DFT results

Compound; Symmetry; Case; Method; Remark; Result
Sb4Bi3Cl3; C2/m; -; GGA-PBE; -; N(E) within ~0.2 eV of E_F 0.430 states/eV per atom
PbSiSb2; R3m; -; GGA-PBEsol; -; "N(E) within ~0.2 eV of E_F 0.413 states/eV per atom; mean Fermi speed 6.496 10⁵ m/s"
Nb2C; P-3m1; +2.4% biaxial strain in the (0001) plane; GGA-PBE; -; "N(E) within ~0.2 eV of E_F 0.518 states/eV per atom; ΔE vs. the undeformed cell 22.58 meV/atom; average in-plane stress (tensile positive) 10.32 GPa"
La2Ni2In; P4/mbm; +3% shear strain between [110] and [001]; r²SCAN; -; "N(E) within ~0.2 eV of E_F 0.664 states/eV per atom; ΔE vs. the undeformed cell 2.337 meV/atom; stress in shear 1.107 GPa"
HfSnSe2Te2; P3m1; on the lattice of HfPtSe2Te2; r2SCAN+rVV10; -; N(E) within ~0.2 eV of E_F 0.161 states/eV per atom
IrCoSi2; Pmn2_1; -; r²SCAN; -; N(E) within ~0.2 eV of E_F 0.348 states/eV per atom
MnFe2; P-3m1; -1.5% biaxial strain in the (0001) plane; DFT-LDA; -; "N(E) within ~0.2 eV of E_F 1.498 states/eV per atom; mean Fermi speed 2.481 10⁵ m/s; spin polarization near the Fermi level 42.94 %; maximum spin magnetic moment on a single atom 1.919 Bohr magnetons"
dimanganese phosphide; P-62m; no spin; GGA-PBE; doubtful: the average over energy may be far from the value at the Fermi level itself, and can even change the other way; N(E) within ~0.2 eV of E_F 1.073 states/eV per atom
WSe3; Pm-3m; -; GGA-PBE; -; "N(E) within ~0.2 eV of E_F 0.719 states/eV per atom; mean Fermi speed 5.646 10⁵ m/s; modulus of rigidity (Hill average) 30.09 GPa; Hill-averaged Young's modulus 79.84 GPa; C11 169.8 GPa; C12 30.18 GPa"
ordered W0.5Mo0.5N; Pmm2; -1.2% uniaxial strain along [001]; GGA-PBEsol; -; "N(E) within ~0.2 eV of E_F 0.505 states/eV per atom; mean Fermi speed 5.639 10⁵ m/s; ΔE vs. the undeformed cell 2.547 meV/atom; uniaxial stress (tension positive) -6.590 GPa"
tantalum nitride; P6_3mc; -; GGA-PBEsol; -; "N(E) within ~0.2 eV of E_F 0.215 states/eV per atom; relative energy vs. the P-62m polymorph 463.6 meV/atom"
Au3Pd2Cu2Al2; P3m1; -0.75% uniaxial strain along [0001]; GGA-PBEsol; -; "N(E) within ~0.2 eV of E_F 0.346 states/eV per atom; ΔE vs. the undeformed cell 0.437 meV/atom; uniaxial stress (tension positive) -1.213 GPa"
Zr2Ge2TeO; P4mm; at 7.5 GPa; TPSS; doubtful: the average over energy may be far from the value at the Fermi level itself, and can even change the other way; N(E) within ~0.2 eV of E_F 0.161 states/eV per atom
Ti3Hf2C2N3; Cm; -3% biaxial strain in the (010) plane; GGA-PBEsol; -; "N(E) within ~0.2 eV of E_F 0.301 states/eV per atom; ΔE vs. the undeformed cell 36.85 meV/atom; average in-plane stress (tensile positive) -19.47 GPa"
NbSeTe; P-6m2; -; r2SCAN+rVV10; -; N(E) within ~0.2 eV of E_F 1.021 states/eV per atom
WVS4; P-6m2; on the lattice of WMoS4; GGA-PBEsol; -; "N(E) within ~0.2 eV of E_F 0.327 states/eV per atom; spin polarization near the Fermi level -30.35 %; maximum spin magnetic moment on a single atom 0.781 Bohr magnetons"
Sr2VSnS6; P-3m1; at 1.5 GPa; GGA-PBE; -; "N(E) within ~0.2 eV of E_F 0.323 states/eV per atom; spin polarization near the Fermi level 93.93 %; maximum spin magnetic moment on a single atom 1.080 Bohr magnetons"
ordered Zr0.25Ti0.75Si; Pmm2; -; TPSS; -; N(E) within ~0.2 eV of E_F 0.483 states/eV per atom
Gd2SeP; R-3m; +1.5% biaxial strain in the (0001) plane; r²SCAN; doubtful; N(E) within ~0.2 eV of E_F 0.372 states/eV per atom
LiCaGa; P-6m2; -2.4% biaxial strain in the (0001) plane; GGA-PBEsol; doubtful; "N(E) within ~0.2 eV of E_F 0.941 states/eV per atom; ΔE vs. the undeformed cell 6.924 meV/atom"
AuAgPb3; C2; -1.5% uniaxial strain along [001]; GGA-PBEsol; -; "N(E) within ~0.2 eV of E_F 0.426 states/eV per atom; ΔE vs. the undeformed cell 0.227 meV/atom; uniaxial stress (tension positive) -0.193 GPa"
TiPdSi2; Pmn2_1; -4.5% biaxial strain in the (001) plane; GGA-PBE; -; "N(E) within ~0.2 eV of E_F 0.447 states/eV per atom; ΔE vs. the undeformed cell 50.05 meV/atom; average in-plane stress (tensile positive) -12.28 GPa"
MgY2Ge2; P4/mbm; -; BLYP; -; N(E) within ~0.2 eV of E_F 0.271 states/eV per atom
alpha-yttrium; -; -; r²SCAN; -; "N(E) within ~0.2 eV of E_F 1.833 states/eV per atom; mean Fermi speed 2.954 10⁵ m/s"